DFT (PBEsol) run on CsRbCaCl4 (I4mm), (100) surface, 5.3 Å film finished: electron affinity χ = 1.34 eV
hybrid DFT (HSE06) run on Mg3PtAl3Ge2 (P-62m), (10-10) surface, 11.7 Å film finished: density of states N(E) averaged over approximately EF ± 0.2 eV = 0.158 states/eV per atom
hybrid DFT (HSE06) run on Cs2CaClI3 (Immm), (010) surface, 9.1 Å film finished: calculated Eg (direct) = 4.455 eV
HSEsol run on FeB (Cmcm), As substituting for Fe, 1 in 12 finished: density of states N(E) averaged over approximately EF ± 0.4 eV = 0.239 states/eV per atom, electron spin polarization in an energy window around EF = -22.30 %, total spin magnetic moment of the cell = 29.52 μB, largest on-site spin moment = 2.922 μB
SOGGA11 run on Au5Ag5Sn2 (C2/m, #12), Ga atom occupying a Sn lattice site (GaSn), site fraction 1/6 (remark: doubtful: it includes the strain energy of another functional's geometry) finished: ΔE_sub = 0.18 eV
PET-MAD-S 1.6 (machine-learned potential) run on NbW3MoC5 (P3m1), neutral C vacancy (site 3 of 5), 40-atom cell, from the pure elements finished: ΔEf = 2.36 eV
HISS run on ordered Cd0.25Zn0.75Se0.75Te0.25 (P3m1, #156) finished: calculated Eg (direct) = 1.040 eV, direction-averaged hole mass mh (harmonic mean) = 0.341 m₀
MS-PBEl run on La4Ge3 (I-43d), Bi substituting for Ge, 1 in 12 (remark: doubtful: it includes the strain energy of another functional's geometry) finished: ΔE_sub = -0.24 eV
DFT (r2SCAN) run on cubic SrTiO3, As atom occupying a Ti lattice site (AsTi), site fraction 1/8 finished: lattice parameter a = 3.894 angstrom, relative change in mean atomic volume = -1.009 %
HISS run on Zr8Au (I4/mmm, #139), (100) surface, t_film = 14.3 Å finished: calculated energy gap = 0.00 eV
v2-sregTM run on Pt7Ag5 (C2/m) finished: density of states N(E) averaged over approximately EF ± 0.4 eV = 0.619 states/eV per atom
DFT (r2SCAN) run on AlVO4 (C2/m, #12) finished: volume per atom = 10.6 A^3/atom